Simulation summary

formula	space group	functional	density of electronic states g(E) within roughly 0.4 eV on either side of the Fermi level [states/eV per atom]
Co2CuTi2	P4/mbm, tetragonal	vdW-DF2	0.798